Computed values

| Crystal | Space group | System | Theory | Remark | Result |
|---|---|---|---|---|---|
| hydrogen-terminated diamond(100) (2×1), a single H on every dimer atom, after 3.0 HCl per nm² have adsorbed | - | removal of one surface atom as CH2(g), cell area 1.01 nm² | RPBE//r2SCAN+rVV10 | not checked against measurements; a rebuilt layer, which a real surface needn't reach; an upper bound | removal energy at the easiest site found, with any ligands taken from the surface 5.01 eV |
| α-quartz SiO2 | P3221 | C on Si's site next to Ga on Si's site, in its lowest form at each charge | r²SCAN | not checked against measurements | defect relaxation volume for q = 0 0.9 Å3 |
| the first transition state in the aqueous oxidation of the Si-C bond of Si(OSiH3)2(OH)-CH3 (a cluster model of a low-k organosilicate) by HO2⁻ | - | 3 further explicit waters, etchant at 1 mol/L, multistep oxidation; at this point: Si-O forms | ωB97M-V/SMD//B3LYP-D4 | - | bond order (Wiberg) of the Si–C linkage to the departing fragment 0.80; intrinsic atomic orbital partial charge on the central silicon atom 1.80 e; IAO partial charge of the leaving carbon atom -0.92 e; forming-bond Si–O Wiberg index 0.16 |
| gaseous Cr(C8H10O2)(CO)3 (C8H10O2 has SMILES COc1cccc(OC)c1) | - | from the crystal with space group Pnma, 8 formula units per primitive cell | rev-vdW-DF2 | - | dipole moment 6.23 D; smallest harmonic vibrational wavenumber ν̃_min 29 cm-1; mean Cr–C bond distance 2.096 angstrom |
| a-HfO2, initially bare, with O swapped for 2 Cl at 2.5 nm⁻² | - | recoil ejection of HfCl4 from the surface, single trajectory, E_recoil = 12.88 eV, HfCl4 with its bridging ligands kicked collectively along the outward normal, 2 Hf–O + 4 Cl–Hf bonds to the surface, Hf depth 2.38 Å below the top atom, cell area 1.19 nm², 0 K | r2SCAN molecular dynamics | may be off, as the trajectory didn't conserve energy well; a learned potential made the glass | perpendicular kinetic energy E⊥ of HfCl4 at 287.03 fs 0.76 eV |
| decomposition of surface-bound MoO(OH)I2 to surface-bound MoO2I2 and hydrogen adatom on Mo(111) | - | - | harmonic transition-state theory on rev-vdW-DF2 | this method missed its lab check on barriers; a bond is so stretched that an adsorbate may be little more than its pieces | log₁₀(k_−1/s⁻¹), reverse step, per site with θ = 1 for each reacting adsorbate, T = 300 °C -2.9 |
| aluminum nitride | F-43m | (111)[-1-12] shear loading, all other σij = 0 | r²SCAN | past the first instability in r2SCAN | Cauchy shear stress at 21% shear strain 27.0 GPa; Cauchy shear stress at 24.5% shear strain 31.1 GPa; Cauchy shear stress at 28% shear strain 34.4 GPa; Cauchy shear stress at 31.5% shear strain 36.6 GPa; Cauchy shear stress at 35% shear strain 37.4 GPa; Cauchy shear stress at 38.5% shear strain 36.8 GPa |
| a shorted capacitor of polar (Pca21) HfO2 (111) between Ru(0001) electrodes | - | 6 cation planes thick, hcp Ru strained to fit the film, abrupt single-domain model, polarization counted from cubic fluorite, with 1/2 O added and 1/2 H added for each outermost cation at its top interface, polarized away from the top interface, planes counted from the interface that the polarization points away from | r2SCAN+rVV10 | not checked against measurements | mean net Bader charge on the cations of cation layer 1 2.64 e; mean net Bader charge on the cations of cation layer 2 2.66 e; mean net Bader charge on the cations of cation layer 3 2.66 e; mean net Bader charge on the cations of cation layer 4 2.66 e; mean net Bader charge on the cations of cation layer 5 2.66 e; mean net Bader charge on the cations of cation layer 6 2.52 e |
| zincblende aluminum arsenide | F-43m | complex of a substitutional Be impurity at the Al site and an As-site vacancy (Be_Al–V_As), charge 0, atom: Be with 3 As at 2.21 to 2.22 Å, part of the defect | HSE06 ΔSCF on r2SCAN geometries | such values missed their lab check, which had only other elements; one k-point can split like atoms by about 0.3 eV | Be 1s BE shift referenced to the beryllium-on-aluminum defect with charge -1 0.85 eV |
| gas-phase ion-pair formation e⁻ + AlMe(NiPr2) → AlMe⁺ + NiPr2⁻ + e⁻ | - | - | CCSD(T)//ωB97X-D3(BJ) | not checked against measurements | thermochemical threshold Eth(0 K) 9.35 eV |
| a shorted capacitor of polar (Pca21) Hf0.5Zr0.5O2 (001) between Mo(110) electrodes | - | 8 cation planes thick, ordered alloy, bcc Mo strained to fit the film, abrupt single-domain model, polarization counted from cubic fluorite, with Nb in place of all the outermost cations and 1/2 O added for each outermost cation at its top interface, at the bottom electrode | PBEsol on r2SCAN+rVV10 geometries | the same calculation in r2SCAN+rVV10 missed its lab check; includes any change in the interface's bonding | change in electron barrier height on polarisation reversal (pointing away from the electrode minus towards it) 0.09 eV |
| H3PO4-assisted hydrolysis of the Si–N bond in the silicon nitride cluster model SiF3-NHSiF3 in aqueous solution | - | 1 M etchant, 3 more waters treated explicitly, associative channel | ωB97M-V/SMD//B3LYP-D4 | this method missed its lab check; in ωB97M-V/SMD it lies below a neighboring minimum, so is no barrier from that side | Gibbs free energy of the fourth transition state (H transfer) relative to the separated reactants at 25 °C -19.9 kJ/mol |
| clean In0.5Ga0.5As(110) surface | - | O atom (bonded to H and O) of intact adsorbed H2O2, adsorbed at an areal density of 0.69/nm² | r2SCAN+rVV10 | the alloy is an ordered stand-in; at best metastable, as a reacted form is lower | O–H bond length 0.99 angstrom; bond distance R(O–O) 1.45 angstrom; perpendicular height above the outermost heavy atom of the adsorbate-free substrate 1.7 angstrom |
| zincblende aluminum antimonide | - | B interstitial (B_i) | G0W0 from r2SCAN + r2SCAN+rVV10 relaxation energies | a charge may not be stable; a lower state may be missing; spin-orbit coupling matters here, and is left out; not converged with the cell's size; not checked against measurements | transition level ε(−/2−) measured from the VBM 1.77 eV |
| the aqueous cleavage of the Al-As bond of AlCl2(H2O)-AsH2 (a cluster model of AlAs) by HCl | - | 3 further explicit waters, etchant at 1 mol/L, its parts already together, a path on which the metal first binds the new group | PBE0-D3(BJ)/SMD//B3LYP-D4 | this method missed its lab check; the metal has fewer neighbors than in many solids, so may react far more easily than its film; the metal may hold too few waters; ωB97M-V's barriers on metals are below measured ones | activation free energy at 25 °C (largest rise from the reactants or any earlier minimum) 46.2 kJ/mol; per-bond log10 TST rate (rate in s⁻¹) for 1 M preassociated etchant at T = 25 °C 4.7 |
| CoCp2 adsorbed on fluorinated bixbyite Y2O3(111), with 3.1 bridging F per nm² | - | molecularly adsorbed at 0.52 per nm² | RPBE-D3//r2SCAN+rVV10 | not checked against measurements | ΔE_ads (negative means binding) -1.13 eV |
| β-gallium(III) oxide | C2/m | complex of a substitutional Cl impurity at the O site and a substitutional Zn impurity at the Ga site (Cl_O–Zn_Ga), charge +1, spin 1/2, on the Ga site with 4 O at a mean 1.84 Å and the O site with 3 Ga at a mean 1.91 Å, about C1 symmetry, nucleus: Ga with 4 O at 1.82 to 1.88 Å, 3.12 Å from the atom with the most spin | r2SCAN on HSE06 geometries | the isotropic part lacks core polarization; in a test radical the isotropic part was over 25% off the all-electron value | gallium-69 contact hyperfine constant -37.2 MHz; anisotropic part (A∥ − a_iso)/2 of the ⁶⁹Ga hyperfine interaction 0.90 MHz |
| substitutionally In-doped w-CdSe (P6₃mc), In_Cd at 2.78% site fraction of the Cd sublattice, 4.9×10²⁰ cm⁻³ | - | without spin-orbit coupling, r2SCAN+rVV10 cell size and shape kept as before doping, periodically spaced neutral dopants | r²SCAN | the same calculation in HSE06 missed its lab check | electron optical mass parallel to c for the rigid-band host at equal carrier concentration 0.311 m0; m*_opt ⊥ c (undoped host, rigid bands, same n) 0.345 m0 |
| zincblende cadmium telluride | - | substitutional Ca impurity at the Cd site (Ca_Cd) | r2SCAN+rVV10 | - | calcium Bader net charge at a total defect charge of 0 1.46 e |
| a single Pt adatom on monolayer 1T-HfSe2 | - | - | rev-vdW-DF2 | the same calculation in r2SCAN+rVV10 missed its lab check on barriers | Ed (hopping, easiest direction) 0.541 eV |
| 4H-silicon carbide | - | complex of a substitutional N impurity at the C site and a substitutional O impurity at the C site (N_C–O_C), hexagonal and quasi-cubic C sites, net spin 1 μB at charge 0 and 0 μB at charge -1, metastable configuration at charge 0 | HSE06 | one charge is never the lowest (negative U); it has rearranged away from the named sites | transition level ε(0/−) measured from the VBM 2.73 eV; transition level ε(0/−) measured down from the CBM 0.42 eV |
| gaseous ZnCl2(py) | - | name: dichloro(pyridine)zinc | binary-encounter-Bethe (BEB) theory on Hartree-Fock orbitals with an ωB97M-V threshold | not checked against measurements | electron-impact ionisation rate coefficient for Maxwellian electrons at kT = 2 eV 4.6e-16 m³/s; electron-impact ionisation rate coefficient for Maxwellian electrons at kT = 3 eV 3.9e-15 m³/s |
| the second intermediate in the aqueous oxidation of the Si-Si bond of Si(OH)3-Si(SiH3)2GeH3 (a cluster model of SiGe) by peracetic acid | - | 3 further explicit waters, etchant at 1 mol/L, multistep oxidation; at this point: adduct | ωB97M-V/SMD//B3LYP-D4 | - | bond order (Wiberg) of the Si–Si linkage to the departing fragment 0.81; intrinsic atomic orbital partial charge on the central silicon atom 1.55 e; IAO partial charge of the leaving silicon atom -0.23 e |
| magnesium fluoride | P4_2/mnm | rutile-type, pulled along [001] with all other stress components at zero | r²SCAN | not checked against measurements; in r2SCAN an instability sets in before the peak | engineering tensile strain at peak stress 32.5 % |
| Ba/Mo co-substituted Pca2₁ ZrO2 (Ba on 3.12% of cation sites, Mo on 3.12% of cation sites) | - | fully relaxed, single Zr30BaMoO64 SQS | r2SCAN+rVV10 | not checked against measurements | calculated energy band gap (counting any defect levels) 2.00 eV |
| fluorosilicate glass (SiOF) with 7 atomic percent fluorine (model composition Si36F8O68) | - | reaction Si-O + HBr → Si-Br + H-O of one molecule with one Si-O bond, site selected as typical, Si–O distance 1.62 Å, first shell of 4 O for the attacked Si and 2 Si for the leaving O, Si–O–Si = 142° | PBE0-D3(BJ) on r2SCAN+rVV10 geometries | the glass is a bond-switching model | calculated Eg (Γ point, unreacted cell without the molecule) 8.47 eV; calculated zone-centre energy gap of the cell before the neighbouring molecule reacts 7.13 eV; calculated Γ-point band gap of the product supercell 7.42 eV |
| bare anatase TiO2(101) | - | Cl atom (bonded to 3 F, and to O of the surface) of intact adsorbed ClF3, coverage 0.86 per nm² | r2SCAN+rVV10 | at best metastable, as a reacted form is lower | distance from Cl to its nearest bonded F neighbour 1.68 angstrom; length of the longest chlorine–fluorine bond 1.85 angstrom; adsorbate–substrate bond distance d(Cl–O) 2.03 angstrom; perpendicular height above the outermost heavy atom of the adsorbate-free substrate 1.5 angstrom |
| uncoated wurtzite-phase ZnO (10-10) | - | ordered monolayer of the sulfonic acid C4H10O3S (R-SO3H → RSO3* + H*, R = butyl, H* on a surface anion), molecular coverage 2.98 nm⁻², 1 per periodic cell | rev-vdW-DF2 | this kind of calculation missed its lab check; such tilts were far too large | tail-group tilt (from surface normal) 59 degrees |
| amorphous In-Ga oxide (In:Ga = 1:2) | - | In atom (bonded to 6 O at 2.06 to 2.63 Å), defect-free, quenched sample 6 | r2SCAN with semicore states | such values missed their lab check, which had only other elements; a learned potential made the glass | ¹¹⁵In quadrupole coupling C_Q (eQV_zz/h) -274 MHz |
| amorphous InGaZnO_x (In/Ga/Zn molar ratio 3/1/2) | - | In atom (bonded to 5 O and 1 H; to 6 O without the defect; 2.14 Å from the defect) at an O vacancy holding two H (charge 0; as two H on metals; the missing O was bonded to 4 In; nearest metals In at 2.1 Å, In at 2.2 Å, In at 2.5 Å, In at 2.5 Å and Ga at 3.6 Å) | r²SCAN | such values missed their lab check, which had only other elements; a learned potential made the glass | ¹¹⁵In quadrupole coupling C_Q (eQV_zz/h) 173 MHz; EFG tensor asymmetry 0.55 |
| tetragonal (P42/nmc) Hf0.5Zr0.5O2 with Al on 6.25% of the cation sites and F on 3.12% of the anion sites | - | stress-free, one quasi-random Hf15Zr15Al2O62F2 cell | HSE06 | not checked against measurements; the tetragonal cell is distorted, and is tetragonal only on average | one third of the trace of the optical dielectric tensor 4.43 |
| amorphous InGaZnO_x (In/Ga/Zn molar ratio 1/3/2) | - | O atom (bonded to 1 In, 1 Ga and 2 Zn; 3.50 Å from the defect) at an O vacancy with one H 3.9 Å away (charge -1; as H on metal; the missing O was bonded to 1 Ga and 3 Zn; the metals nearest to the vacant site are Ga at 1.6 Å, Zn at 1.6 Å, Ga at 2.0 Å, Ga at 3.2 Å and Ga at 3.3 Å) | r²SCAN | such values missed their lab check; a learned potential made the glass; it may ionize in a larger cell; metals trap two of the electrons, and in HSE06 such forms are almost never as stable as charge +1 | nuclear quadrupole coupling constant C_Q of ¹⁷O -1.34 MHz; EFG tensor asymmetry 0.85 |